In3Sr5 (space group I4/mcm), (001) facet / r2SCAN (remark: on the Sr side of (001), next to In and Sr) / energy of N2's fragments side by side in r2SCAN -1.68 eV